Calculated properties

When In3NiCa2 [Pmm2] is calculated with r2SCAN, the unscreened Drude plasma energy is 4.79 eV, the lowest principal unscreened plasma frequency is 3.88 eV, the lowest plasmon energy ħω_pl is 3.08 eV, the optical transparency window width ΔE above the plasmon is 0.00 eV, the plasmonic FOM (−Re ε/Im ε) at 633 nm is 0.36 and the solar-weighted absorptance of an optically thick sample is 38 %.
When YMg5Ni2 [Immm] is calculated with r2SCAN, the reflectivity for light of wavelength 450 nm is 69 %, the reflectivity for light of wavelength 550 nm is 66 %, the reflectivity for light of wavelength 633 nm is 64 % and the reflectivity for light of wavelength 650 nm is 64 %.
When CaMgMo2O8 [I-4m2] is calculated with r2SCAN, the energy above the ground-state hull is 102 meV/atom, the cohesive energy is 5.67 eV/atom and the ρ is 3.88 g/cm³.
We ran r2SCAN on ReLaBa2O6 [Fm-3m] and found that its stiffness coefficient c11 is 239 GPa, its stiffness coefficient c12 is 87.6 GPa and its stiffness coefficient c44 is 28.3 GPa.
When PdCs2BrCl5 [I4mm] is calculated with r2SCAN+rVV10, the NN Pd–Cl separation is 2.34 Å, the NN Pd–Br separation is 2.47 Å and the NN Cs–Cl separation is 3.59 Å.
When Fe3(AsO4)2(O2)4 [P1] is calculated with r2SCAN+U, the calculated Eg is 1.81 eV.
We ran r2SCAN+rVV10 on Y4BiSbSe2 [P2/m] and found that its mean energy of the filled antimony 5s states measured from the Fermi level is -9.92 eV, its 5p-projected electron count per Sb site in the occupied bands is 3.9, its mean energy of the filled antimony 5p states measured from the Fermi level is -2.98 eV, its 4p-projected electron count per Se site in the occupied bands is 4.6 and its mean energy of the filled selenium 4p states measured from the Fermi level is -5.09 eV.
We ran r2SCAN on Rh3Ni4 [I4/mmm] and found that its NN Ni–Ni separation is 2.48 Å and its NN Ni–Rh separation is 2.58 Å.
We ran r2SCAN on Pt6Cu5Si [Cmmm] and found that its interband ε2 at 3 eV is 13 and its interband ε2 at 5 eV is 6.0.
When PtNiCo [P2_1/m] is calculated with r2SCAN, the intraband plasma frequency is 5.44 eV, the root-mean-square Fermi velocity is 3.87 ×10⁵ m/s, the resistivity–mean free path product (ρλ) is 8.66 ×10⁻¹⁶ Ω m², the minimum plasma frequency is 4.76 eV, the largest intraband plasma frequency is 6.46 eV and the figure of merit ρλ along the optimal transport axis is 6.15 ×10⁻¹⁶ Ω m².
When EuCa2SbBr3 [P4/mmm] is calculated with HSE06, the calculated direct gap Eg^dir is 1.63 eV.
We ran r2SCAN+rVV10 on ordered HgTe0.75S0.25 [P-4m2] and found that its volume-specific absorption cross-section σ_abs/V of a small sphere in H₂O (400–700 nm) is 12 μm²/μm³ and its volume-specific absorption cross-section σ_abs/V of a small sphere in H₂O (700–1350 nm) is 2.7 μm²/μm³.
We ran r2SCAN on Co4Hf5 [C2/m] and found that its CIELAB lightness L* is 81, its a* (CIELAB colour) is -1, its CIELAB b* is 3 and its C* (CIELAB color) is 3.
When PbO [I4/m] is calculated with r2SCAN+rVV10, the conduction-band effective mass is 0.39 m0.
When Zr4GaS8 [F-43m] is calculated with r2SCAN, the intraband plasma frequency is 2.89 eV, the root-mean-square Fermi velocity is 3.73 ×10⁵ m/s and the resistivity–mean free path product (ρλ) is 23.5 ×10⁻¹⁶ Ω m².
When NaZn3C4O12 [R32] is calculated with r2SCAN, the NN C–O separation is 1.27 Å, the NN Zn–O separation is 2.01 Å and the NN Na–O separation is 2.41 Å.